{"formula": "MgH6Cu3O6Cl2", "sg": "P-3m1", "case": "neutral Cu vacancy, 36-atom cell", "xc": "HISS", "remark": "doubtful", "calculated maximum gap around the Fermi energy [eV]": 2.923}
{"formula": "Sc9Bi3C2N", "sg": "P-3m1", "xc": "r2SCAN+SOC", "formation energy per atom [eV/atom]": -0.89}